Within r²SCAN, Ca2CuZn3Ga4 [P-4m2] is found to have an ε″ (interband, 0.5 eV) of 40, an ε″ (interband, 0.75 eV) of 34, an ε″ (interband, 1 eV) of 17, an ε″ (interband, 1.25 eV) of 14, an ε″ (interband, 1.5 eV) of 16 and an ε″ (interband, 2 eV) of 13.